We ran HSE06 on r2SCAN+rVV10 geometries on a 6-layer MoS2 slab in AbA CaC AbA BcB CaC AbA registry (stacking listed bottom to top, anions in uppercase) (remark: not checked against measurements) and found that its share of the conduction band minimum on layer 5 from the bottom is 0.00 % and its share of the conduction band minimum on layer 6 from the bottom is 0.00 %.